Crystal & System & Functional & d$_{min}$(F-Mo) [Å] & Fluorine solute charge by Bader partitioning [e] & Additional expansion perpendicular to the boundary plane vs. the clean boundary [Å] \\
\hline
F at the Σ13 (431)[-111] symmetric tilt grain boundary in bcc Mo & interstitial, 0.99 solute atoms per nm² & r2SCAN & 2.14 & -0.82 & 0.07 \\